Computed values

HSE06+D3(BJ) gives PSeCl (P2$_1$/m) (on the lattice of AsSeCl) a calculated bandgap energy of 1.13 eV.

LDA gives Ir$_3$CuZn$_4$ (Cmmm) (remark: doubtful: it includes the strain energy of another functional's geometry) an energy relative to the ordered I4/mmm structure of 1.793 meV atom⁻¹.